Simulation summary

r2SCAN run on N diffusion along the Mo Σ13(510)[001] symmetric tilt GB (bcc) (remark: this method missed its lab check) finished: energy of the substitutional N above the most stable state of N there = 1.16 eV, energy of the interstitial N above the most stable state of N there = 0.00 eV